[DFT (PBEsol)] HfZrTi6Si8 in Cmmm (remark: doubtful: the cell and its end members may not have kept one structure): mixing enthalpy with respect to Pmmm HfTi3Si4 and Pmmm ZrTi3Si4 = 0.051 meV atom⁻¹